Simulation summary

| Formula | Symmetry | Case | Method | Result |
|---|---|---|---|---|
| hexagonal diamond silicon | #194 | uniaxially strained by +1% along [0001] | modified Tersoff (force field) | min. optical phonon freq. at Γ (imag. as negative) 186.8 cm-1 |
| Mo2SSe3 | P-3m1 | on the lattice of Ti2SSe3 | DFT-LDA | computed band gap Eg 0.00 eV |